r2SCAN+rVV10 gives Ag₃VTe₄ (space group No. 215) a volume per atom of 31.5 Å3/atom.
r²SCAN predicts that Mn2Co8Pt10B (space group R-3m) has a volume per atom of 13.6 Å3/atom.
r²SCAN predicts that NiB₄₈As₈ (space group No. 8) has a volume per atom of 9.2 Å3/atom.
r²SCAN gives Cd₃S₂Cl₂ (space group No. 199) a volume per atom of 24.9 Å3/atom.